CoCuGaPt in No. 216 by r²SCAN => imaginary part of the interband dielectric function at 0.5 eV 48, imaginary part of the interband dielectric function at 0.75 eV 71, imaginary part of the interband dielectric function at 1 eV 52, imaginary part of the interband dielectric function at 1.25 eV 30, imaginary part of the interband dielectric function at 1.5 eV 22, imaginary part of the interband dielectric function at 2 eV 13
CuSi in No. 71 by r²SCAN => average imaginary part of the interband relative permittivity (800–2500 nm) 31
C$_6$F$_4$N$_3$S$_2$ in No. 15 by r²SCAN+rVV10 => ΔE$_{hull}$ 305 meV/atom, crystal binding energy relative to isolated atoms 5.07 eV per atom, calculated density 2.23 g/cm3
Ca$_5$P$_8$ in No. 12 by r²SCAN => energy offset between the first and second valence bands 0.21 eV
Ir$_2$Rh$_3$Zn in No. 123 by r²SCAN => real part of the dielectric function at 633 nm -22, imaginary part of the dielectric function at 633 nm 42
Au$_3$BaSr in No. 63 by r²SCAN => real part of the dielectric function at 633 nm -3.1, imaginary part of the dielectric function at 633 nm 11
BF$_4$H$_3$O in No. 2 by r²SCAN+rVV10 shifted to the HSE06 gap => direct absorption edge (α = 1 μm⁻¹) 10.91 eV, theoretical E$_{onset}$ − E$_g$ 0.51 eV, direct absorption edge (α = 10 μm⁻¹) 11.41 eV, direct optical absorption coefficient α at λ = 589 nm 0.00 per μm, ideal solar cell efficiency η (thickness L = 0.5 μm, direct absorption) 0.0 %
Mn$_3$O$_{24}$P$_6$Sb$_2$V in No. 146 by r²SCAN+U => total magnetic moment per atom 0.06 μ_B/atom
CuIn$_2$S$_4$ in No. 74 by r²SCAN => effective mass of electrons 1.40 m₀
LaOS$_2$Sn in No. 129 by r²SCAN => principal component of the electric field gradient at the oxygen site 1.36 ×10²¹ V/m², asymmetry parameter of the electric field gradient at O 0.00, modulus of the oxygen nuclear quadrupole coupling e²Qq/h 0.841 MHz, highest ν$_{NQR}$(O) 0.252 MHz
AcAuAsH in P3m1 by r²SCAN => theoretical energy band gap 0.15 eV
Ce2NpN4 in Pbam by r²SCAN => Fermi-level density of states 0.47 per eV per atom
InY$_3$Zn$_8$ in No. 160 by r²SCAN => principal component of the electric field gradient at the indium site -2.70 ×10²¹ V/m², asymmetry parameter of the electric field gradient at In 0.00, modulus of the indium nuclear quadrupole coupling e²Qq/h 50.3 MHz, highest ν$_{NQR}$(In) 8.39 MHz
alpha-SV$_3$ by r²SCAN => imaginary part of the interband dielectric function at 0.5 eV 77, imaginary part of the interband dielectric function at 0.75 eV 80, imaginary part of the interband dielectric function at 1 eV 60, imaginary part of the interband dielectric function at 1.25 eV 48, imaginary part of the interband dielectric function at 1.5 eV 43, imaginary part of the interband dielectric function at 2 eV 33
Cs$_2$IO$_6$Rb$_3$ in No. 12 by r²SCAN => bulk modulus B$_0$ 39 GPa
AuGeSr$_2$ in No. 11 by r²SCAN (remark: metallic, and in good metals electrons carry most of the heat) => ratio of bulk modulus to shear modulus 1.90, longitudinal sound velocity 3.34 km/s, transverse sound velocity 1.86 km/s, Debye sound velocity v$_D$ 2.07 km/s, Debye temperature 199 K, minimal lattice thermal conductivity (k$_{min}$) 0.41 W/mK